HSE gives the point defect Co_Ga in β-gallium oxide in C2/m (charge -1, spin 3/2, on the Ga site with 6 O at a mean 2.00 Å, about Cs symmetry, nucleus: Ga with 4 O at 1.84 Å, 3.26 Å from the atom with the most spin) (remark: the isotropic part lacks core polarization) a ⁶⁹Ga isotropic hyperfine coupling of 2.75 MHz and a ⁶⁹Ga anisotropic hyperfine parameter b (A∥ = a + 2b) of 0.47 MHz.
r²SCAN on HSE06 geometries gives the V_Ga–H_i pair in GaN (gallium nitride) (charge +1, spin 3/2, about Cs symmetry, nucleus: Ga with 4 N at 1.93 to 1.94 Å, 1.94 Å from the atom with the most spin, mean of 2 alike, the higher in isotropic coupling's size of 2 such) (remark: a state with opposed spins is lower; the ground state is unsure; the isotropic part lacks core polarization; in a test radical the isotropic part was over 25% off the all-electron value) a ⁶⁹Ga isotropic hyperfine coupling of -37.4 MHz and a ⁶⁹Ga anisotropic hyperfine parameter b (A∥ = a + 2b) of -0.37 MHz.
DD-PBE0 on HSE06 geometries gives the point defect Pt_Ga in InGaZnO4 (IGZO) in P2/m (Ga and Zn ordered in rows, charge 0, spin 1/2, about Cs symmetry, nucleus: Ga with 5 O at 1.91 to 2.02 Å, 3.14 Å from the atom with the most spin) (remark: the isotropic part lacks core polarization) a ⁶⁹Ga isotropic hyperfine coupling of -26.8 MHz and a ⁶⁹Ga anisotropic hyperfine parameter b (A∥ = a + 2b) of 0.32 MHz.